4H-silicon carbide [P63mc, #186], defect pair of an O-for-C substitution and a P-for-C substitution, 4H polytype, charge +1, on the C site with 4 Si at 1.89 Å, atom: P with 4 Si at 2.16 to 2.24 Å, part of the defect / DFT-r2SCAN / ground-state Bader charge of P -1.95 e
beta-silicon nitride, defect pair of an O-for-N substitution and a P-for-Si substitution, charge 0, on the N site with 3 Si at 1.73 Å, atom: P with 3 N at 1.73 to 1.77 Å, part of the defect / DFT-r2SCAN / ground-state Bader charge of P 1.98 e
cubic indium phosphide [F-43m, #216], O-for-P substitution, charge +1, atom: P with 4 In at 2.56 to 2.59 Å, 4.1 Å from the defect / DFT-r2SCAN / ground-state Bader charge of P -0.82 e / P Bader charge variation ΔQ with respect to the perfect lattice 0.00 e
zinc-blende GaP [F-43m], Cl on P's site, charge +2, atom: P with 4 Ga at 2.31 to 2.39 Å, 3.9 Å from the defect / DFT-r2SCAN / ground-state Bader charge of P -0.78 e / P Bader charge variation ΔQ with respect to the perfect lattice 0.02 e
NiAl [Pm-3m], interstitial P, another low site, P next to 4 Ni and 2 Al, 1.41 Å from the nearest ideal Ni site / DFT-r2SCAN / Bader charge on P -1.51 e / QTAIM atomic basin volume of P 16.6 Å^3
copper [Fm-3m, #225], P on Cu's site at the top of the slip by 1/6[11-2] on (111) / DFT-r2SCAN / QTAIM charge of P in the site adjacent to the fault plane -0.57 e / nearest-neighbour distance of P at the site closest to the fault plane 2.459 Å / Bader charge on P in the bulk-like region far from the fault -0.57 e / d_NN(P) far from the fault 2.528 Å / relaxation volume far from the fault 1.3 Å^3
dried a-SiO2 slab with a free OH coverage of 1.4 nm⁻² and strained Si exposed at the surface, P atom (in C4H10O3P; bonded to 3 O and C) of reacted BuPO3H2 (split into C4H10O3P (on Si) and H (on O)), coverage 0.69 per nm² / r2SCAN on r2SCAN+rVV10 geometries (remark: one small patch, and a learned potential made the glass; the surface is metastable, as it has a lower form; other products may be lower) / ground-state Bader charge of P 3.48 e / Bader charge on core-ionised P, counting the hole's positive charge 2.76 e / Bader electrons gained by the adsorbate upon core-hole creation (overestimates the charge transfer) 0.09
iridium [Fm-3m, #225], P on Ir's site at the top of the slip by 1/6[11-2] on (111) / DFT-r2SCAN / QTAIM charge of P in the site adjacent to the fault plane 0.18 e / nearest-neighbour distance of P at the site closest to the fault plane 2.37 Å / Bader charge on P in the bulk-like region far from the fault 0.16 e / d_NN(P) far from the fault 2.393 Å / relaxation volume far from the fault -0.1 Å^3